Calculated properties

r2SCAN+rVV10 run on amorphous As22In17S37Se24 (remark: a learned potential made the glass) finished: density = 4.183 g/cm³, Young's modulus = 24.7 GPa, mean coordination = 3.00, mean bond length = 2.492 Å, formation energy = -0.277 eV/atom
r2SCAN meta-GGA run on non-crystalline HfOxNy (O:N = 69:31) (remark: a learned potential made the glass) finished: static dielectric constant = 22.4
r2SCAN with HSE06's shift run on non-crystalline Sn0.71Zr0.15Zn0.14O1.86 (remark: a learned potential made the glass) finished: calculated Tauc gap = 2.75 eV, refractive index at 633 nm = 2.076
r2SCAN+rVV10 run on non-crystalline Si0.77B0.23O1.885 (remark: a learned potential made the glass) finished: density = 2.151 g/cm³, Young's modulus = 50.5 GPa, mean coordination of the cations = 3.76, mean bond length = 1.575 Å, formation energy = -2.87 eV/atom
r2SCAN+rVV10 run on non-crystalline Hf0.86Si0.14O2 (remark: a learned potential made the glass) finished: density = 8.420 g/cm³, Young's modulus = 134 GPa, mean coordination of the cations = 6.01, mean bond length = 2.059 Å, formation energy = -3.61 eV/atom
r2SCAN meta-GGA run on non-crystalline As0.4Te0.29Se0.31 (remark: a learned potential made the glass) finished: static dielectric constant = 18.8
r2SCAN meta-GGA run on non-crystalline W0.6B0.4 (remark: a learned potential made the glass) finished: density = 15.72 g/cm³, mean coordination = 11.4, mean bond length = 2.585 Å, formation energy = 0.0279 eV/atom
r2SCAN meta-GGA run on non-crystalline Sn0.55In0.23Zn0.13Hf0.09O1.755 (remark: a learned potential made the glass) finished: static dielectric constant = 14.4
r2SCAN with HSE06's shift run on non-crystalline Ag0.22Ga0.2Se0.58 (remark: a learned potential made the glass; this method failed a lab check: Tauc gap, between like materials) finished: calculated Tauc gap = 1.08 eV
r2SCAN meta-GGA run on a-Fe0.61W0.05B0.34 (remark: a learned potential made the glass) finished: density = 8.002 g/cm³, mean coordination = 11.8, mean bond length = 2.400 Å, formation energy = -0.0216 eV/atom
r2SCAN meta-GGA run on non-crystalline Al0.67Ti0.33O1.665 (remark: a learned potential made the glass) finished: static dielectric constant = 14.7
r2SCAN+rVV10 run on non-crystalline LaSrOxNy (La:Sr = 56:44, O:N = 77:23) (remark: a learned potential made the glass) finished: density = 5.324 g/cm³, Young's modulus = 56.5 GPa, mean coordination of the cations = 5.29, mean bond length = 2.479 Å, formation energy = -2.75 eV/atom
r2SCAN with HSE06's shift run on amorphous Si56Ge36Ca8 oxide (remark: a learned potential made the glass) finished: calculated Tauc gap = 5.16 eV, refractive index at 633 nm = 1.556
r2SCAN meta-GGA run on amorphous Al50Si35Sc15 oxide (remark: a learned potential made the glass) finished: calculated gap with tail states = 4.29 eV
r2SCAN with HSE06's shift run on amorphous Ge23As18Se41Te18 (remark: a learned potential made the glass) finished: refractive index at 1550 nm = 3.026
r2SCAN meta-GGA run on non-crystalline SiBOxNy (Si:B = 65:35, O:N = 79:21) (remark: a learned potential made the glass) finished: static dielectric constant = 4.40